First-principles data

DFT (r2SCAN) gives Sc10Ge3Si3 (P-62m) an electrons per atom (filled shells, Sc 3d) of 1.8, a band centre from the Fermi level (filled shells, Sc 3d) of -1.67 eV, an electrons per atom (filled shells, Ge 4s) of 1.4, a band centre from the Fermi level (filled shells, Ge 4s) of -8.68 eV, an electrons per atom (filled shells, Ge 4p) of 3.4 and a band centre from the Fermi level (filled shells, Ge 4p) of -2.46 eV. r²SCAN+rVV10 predicts that NiLa2As (Cmcm) has an electrons per atom (filled shells, La 5d) of 2.1, a band centre from the Fermi level (filled shells, La 5d) of -2.14 eV, an electrons per atom (filled shells, La 4f) of 0.2, a band centre from the Fermi level (filled shells, La 4f) of -1.84 eV, an electrons per atom (filled shells, Ni 3d) of 8.9 and a band centre from the Fermi level (filled shells, Ni 3d) of -1.74 eV. r²SCAN+rVV10 gives UBi3Na3S8 (R-3m) an electrons per atom (filled shells, S 3p) of 4.8 and a band centre from the valence band top (filled shells, S 3p) of -2.92 eV. DFT (r2SCAN) predicts that Pd7YGe2 (I4/mmm) has an electrons per atom (filled shells, Y 4d) of 2.0, a band centre from the Fermi level (filled shells, Y 4d) of -2.95 eV, an electrons per atom (filled shells, Pd 4d) of 9.3, a band centre from the Fermi level (filled shells, Pd 4d) of -3.22 eV, an electrons per atom (filled shells, Ge 4s) of 1.4 and a band centre from the Fermi level (filled shells, Ge 4s) of -9.46 eV. DFT (r2SCAN) gives Ga5Ru3Sc2 (C2/c) an electrons per atom (filled shells, Sc 3d) of 1.8, a band centre from the Fermi level (filled shells, Sc 3d) of -1.96 eV, an electrons per atom (filled shells, Ru 4d) of 7.5, a band centre from the Fermi level (filled shells, Ru 4d) of -2.16 eV, an electrons per atom (filled shells, Ga 4s) of 1.1 and a band centre from the Fermi level (filled shells, Ga 4s) of -6.86 eV. DFT (r2SCAN) gives LaPd2Sn2 (I4/mmm) an electrons per atom (filled shells, Sn 5s) of 1.3, a band centre from the Fermi level (filled shells, Sn 5s) of -7.76 eV, an electrons per atom (filled shells, Sn 5p) of 2.8 and a band centre from the Fermi level (filled shells, Sn 5p) of -2.79 eV. r²SCAN+U gives Mn2NbO7P (Cm) an electrons per atom (filled shells, Mn 3d) of 5.1, a band centre from the valence band top (filled shells, Mn 3d) of -2.34 eV, an electrons per atom (filled shells, Nb 4d) of 2.6, a band centre from the valence band top (filled shells, Nb 4d) of -4.82 eV, an electrons per atom (filled shells, P 3p) of 1.0 and a band centre from the valence band top (filled shells, P 3p) of -6.52 eV. DFT (r2SCAN) predicts that Sc4CoRu2Sn (R-3m) has an electrons per atom (filled shells, Sn 5s) of 1.4, a band centre from the Fermi level (filled shells, Sn 5s) of -8.16 eV, an electrons per atom (filled shells, Sn 5p) of 3.2 and a band centre from the Fermi level (filled shells, Sn 5p) of -2.90 eV. r²SCAN+rVV10 predicts that PdCs2I6 (I4/mmm) has an electrons per atom (filled shells, Cs 5p) of 6.0, a band centre from the valence band top (filled shells, Cs 5p) of -7.61 eV, an electrons per atom (filled shells, Pd 4d) of 9.1, a band centre from the valence band top (filled shells, Pd 4d) of -2.53 eV, an electrons per atom (filled shells, I 5p) of 5.3 and a band centre from the valence band top (filled shells, I 5p) of -1.63 eV. r²SCAN+rVV10 gives Ga2Fr2As2O (C2/m) an electrons per atom (filled shells, Ga 4s) of 0.9, a band centre from the valence band top (filled shells, Ga 4s) of -6.24 eV, an electrons per atom (filled shells, Ga 4p) of 1.6, a band centre from the valence band top (filled shells, Ga 4p) of -4.58 eV, an electrons per atom (filled shells, As 4s) of 1.6 and a band centre from the valence band top (filled shells, As 4s) of -9.80 eV. DFT (r2SCAN) predicts that W2CuTbO8 (P-1) has an electrons per atom (filled shells, Tb 5d) of 1.1, a band centre from the valence band top (filled shells, Tb 5d) of -5.24 eV, an electrons per atom (filled shells, Cu 3d) of 9.7, a band centre from the valence band top (filled shells, Cu 3d) of -0.67 eV, an electrons per atom (filled shells, W 5d) of 3.1 and a band centre from the valence band top (filled shells, W 5d) of -6.16 eV. DFT (r2SCAN) gives GaAgCuMg (F-43m) an electrons per atom (filled shells, Ga 4p) of 3.2 and a band centre from the Fermi level (filled shells, Ga 4p) of -3.36 eV. DFT (r2SCAN) gives SrRhCuIn (R3m) an electrons per atom (filled shells, Rh 4d) of 8.7, a band centre from the Fermi level (filled shells, Rh 4d) of -1.93 eV, an electrons per atom (filled shells, Cu 3d) of 9.8, a band centre from the Fermi level (filled shells, Cu 3d) of -3.01 eV, an electrons per atom (filled shells, In 5s) of 1.4 and a band centre from the Fermi level (filled shells, In 5s) of -6.12 eV. DFT (r2SCAN) gives In4MgSc2Y (R-3m) an electrons per atom (filled shells, Y 4d) of 2.3, a band centre from the Fermi level (filled shells, Y 4d) of -2.09 eV, an electrons per atom (filled shells, Sc 3d) of 1.8, a band centre from the Fermi level (filled shells, Sc 3d) of -1.74 eV, an electrons per atom (filled shells, In 5s) of 1.3 and a band centre from the Fermi level (filled shells, In 5s) of -5.91 eV. DFT (r2SCAN) gives InZnHf (P-6m2) an electrons per atom (filled shells, Hf 5d) of 3.4, a band centre from the Fermi level (filled shells, Hf 5d) of -2.14 eV, an electrons per atom (filled shells, Zn 3d) of 9.9, a band centre from the Fermi level (filled shells, Zn 3d) of -7.75 eV, an electrons per atom (filled shells, In 5s) of 1.1 and a band centre from the Fermi level (filled shells, In 5s) of -6.92 eV. DFT (r2SCAN) predicts that FeB-type HfB (Pnma) has an electrons per atom (filled shells, Hf 5d) of 2.9, a band centre from the Fermi level (filled shells, Hf 5d) of -2.28 eV, an electrons per atom (filled shells, B 2p) of 2.6 and a band centre from the Fermi level (filled shells, B 2p) of -3.32 eV. DFT (r2SCAN) gives Cu2AgF8 (I222) an electrons per atom (filled shells, Ag 4d) of 9.3, a band centre from the valence band top (filled shells, Ag 4d) of -1.84 eV, an electrons per atom (filled shells, Cu 3d) of 8.8, a band centre from the valence band top (filled shells, Cu 3d) of -2.38 eV, an electrons per atom (filled shells, F 2p) of 5.6 and a band centre from the valence band top (filled shells, F 2p) of -2.65 eV. DFT (r2SCAN) gives Mg3In3Sn (P63/m) an electrons per atom (filled shells, Sn 5p) of 2.6 and a band centre from the Fermi level (filled shells, Sn 5p) of -3.28 eV. DFT (r2SCAN) predicts that SrCO3 (C2/m) has an electrons per atom (filled shells, C 2p) of 1.4, a band centre from the valence band top (filled shells, C 2p) of -5.97 eV, an electrons per atom (filled shells, O 2p) of 4.9 and a band centre from the valence band top (filled shells, O 2p) of -3.10 eV. r²SCAN+rVV10 gives NaCl-type TlI an electrons per atom (filled shells, Tl 6s) of 2.0, a band centre from the valence band top (filled shells, Tl 6s) of -4.25 eV, an electrons per atom (filled shells, Tl 6p) of 0.9, an electrons per atom (filled shells, I 5p) of 5.2 and a band centre from the valence band top (filled shells, I 5p) of -1.75 eV. DFT (r2SCAN) gives BiAu9Ca2 (R-3m) an electrons per atom (filled shells, Au 5d) of 9.8, a band centre from the Fermi level (filled shells, Au 5d) of -4.56 eV, an electrons per atom (filled shells, Bi 6s) of 2.0, a band centre from the Fermi level (filled shells, Bi 6s) of -10.82 eV, an electrons per atom (filled shells, Bi 6p) of 3.6 and a band centre from the Fermi level (filled shells, Bi 6p) of -2.43 eV. r²SCAN+U predicts that OsPaFeO6 (C2/c) has an electrons per atom (filled shells, Fe 3d) of 6.1, a band centre from the valence band top (filled shells, Fe 3d) of -3.51 eV, an electrons per atom (filled shells, Pa 6d) of 1.5, a band centre from the valence band top (filled shells, Pa 6d) of -5.09 eV, an electrons per atom (filled shells, Pa 5f) of 1.5 and a band centre from the valence band top (filled shells, Pa 5f) of -3.16 eV. r²SCAN+rVV10 predicts that C14H12BrNO2 (Pc) has an electrons per atom (filled shells, C 2p) of 2.7, a band centre from the valence band top (filled shells, C 2p) of -5.46 eV, an electrons per atom (filled shells, H 1s) of 0.6, a band centre from the valence band top (filled shells, H 1s) of -6.31 eV, an electrons per atom (filled shells, O 2p) of 4.4 and a band centre from the valence band top (filled shells, O 2p) of -5.04 eV. r²SCAN+rVV10 gives C10H16N4O7Zn (P-1) an electrons per atom (filled shells, C 2p) of 2.4, a band centre from the valence band top (filled shells, C 2p) of -4.72 eV, an electrons per atom (filled shells, O 2p) of 4.8 and a band centre from the valence band top (filled shells, O 2p) of -2.67 eV.